Ta2NbC3 (P-3m1), neutral Nb-on-Ta antisite, 24-atom cell; DFT (PBE); DOS within ~0.4 eV of EF: 0.324 states/eV per atom
monoclinic hafnium zirconium nitride (Hf5Zr2N7) (C2/m, No. 12), O(N) center (site 3 of 4), doped with 14.3% oxygen; DFT (PBE); DOS within ~0.4 eV of EF: 0.332 states/eV per atom